crystal; system; method; remark; result
gas-phase dissociative ionization e⁻ + Si(allyl)(OMe)3 → Si(allyl)(OMe)2 + OCH3⁺ (rearranged) + 2 e⁻; -; r²SCAN-D4//ωB97X-D3(BJ); not checked against measurements; thermochemical threshold energy at 0 K 12.10 eV
an O vacancy with added N near the interface of amorphous Al2O3 on amorphous In3GaZn2O8; 0.4 Å into the amorphous Al2O3 from interface 2; r²SCAN; "one site in one model; one charge is only metastable; includes a wider rearrangement of the stack; the same calculation in HSE06 missed its lab check"; transition level above valence band of amorphous In3GaZn2O8 (+2/+1) 1.63 eV